bridgmanite (MgSiO3) (space group Pnma), (120) face by r2SCAN meta-GGA => surface energy γ 1.14 J m⁻²
Pd2AsSe (space group P21/c), (100) surface by r2SCAN meta-GGA => surface energy γ 0.39 J m⁻²
strontium platinum arsenide (Sr2PtAs2) (space group C2/m), (001) face by r2SCAN meta-GGA => surface energy γ 0.54 J m⁻²
Cr8Re intermetallic (space group I4/mmm), (301) face by r2SCAN meta-GGA => surface energy γ 2.80 J m⁻²
zirconium titanium antimonide (ZrTi2Sb) (space group Cmcm), (131) face by DFT (PBEsol) => surface energy γ 1.68 J m⁻²
barium zinc beryllium oxide (BaZnBe2O4) (space group P-62c), (0001) face by r2SCAN meta-GGA => surface energy γ 0.81 J m⁻²
TiV2O7 (space group Pa-3), (100) surface by r2SCAN meta-GGA => surface energy γ 0.39 J m⁻²
Ga3AsTe2Se (space group Cm), (10-1) surface by r²SCAN+rVV10 => surface energy γ 0.57 J m⁻²